Simulation summary

Q: What does HSE06 give for orthorhombic AuZr$_{2}$B$_{2}$ (Cmmm) (remark: doubtful: it includes the strain energy of another functional's geometry)?
A: The ΔE$_{f}$ is -0.82 eV atom⁻¹.

Q: What does HSE06 give for rhombohedral RuLaBa$_{2}$O$_{6}$ (R$\bar{3}$) (uniaxial strain ε = +1% along [0001]) (remark: not the ground state)?
A: The net magnetization is 0.30 μB/atom.

Task: estimate the PBE0 result for Rb2K2BeP2 (R-3m).
Answer: polycrystalline shear modulus in the Voigt-Reuss-Hill approximation 6.73 GPa, polycrystalline Young's modulus (Hill) 17.92 GPa, C11 31.18 GPa, C12 11.23 GPa, C13 8.21 GPa and C33 42.15 GPa

Q: What does LDA (VWN) give for tetragonal Fe$_{2}$TaZr (P4/mmm)?
A: The D(E) averaged from about 0.2 eV below to about 0.2 eV above E$_{F}$ is 0.796 states/eV per atom, the mean Fermi velocity ⟨v$_{F}$⟩ is 2.965 10⁵ m/s and the largest on-site spin moment is 0.686 μ_B.

Q: What does r2SCAN+rVV10 give for tetragonal Ga$_{2}$NiFe$_{5}$ (I4/mmm) ((100) in-plane biaxial strain of -3%)?
A: The net magnetization is 1.55 μB/atom.

Q: What does PET-OMat-S+D3(BJ) (machine-learned potential) give for trigonal ordered Cd$_{0.125}$Hg$_{0.375}$Zn$_{0.5}$Te (P3m1)?
A: The bulk modulus B$_{0}$ is 43 GPa.

Q: What does LDA give for orthorhombic In$_{2}$IrSr (Cmcm)?
A: The D(E) averaged from about 0.4 eV below to about 0.4 eV above E$_{F}$ is 0.463 states/eV per atom.

Q: What does vdW-DF3-opt1 give for Ba6SnGeO2 (Fm-3m)?
A: The volume per atom is 30.7 A^3/atom.

Task: estimate the r2SCAN result for rhombohedral Bi$_{2}$AuGa (R3m).
Answer: volume per atom 32.1 A^3/atom

Q: What does PBEsol give for tetragonal TaScO$_{4}$ (I$\bar{4}$m2) (uniaxial strain ε = -0.75% along [001])?
A: The elastic strain energy is 0.369 meV atom⁻¹ and the uniaxial stress (tension positive) is -0.961 GPa.

Q: What does r2SCAN give for cubic SnAuCu (F$\bar{4}$3m) (remark: without LO-TO splitting)?
A: The top zone-centre optical mode is 157 cm^-1.

Q: What does HSE06 give for triclinic InTlSr$_{2}$BrCl$_{5}$ (P1)?
A: The calculated electronic band gap is 4.53 eV.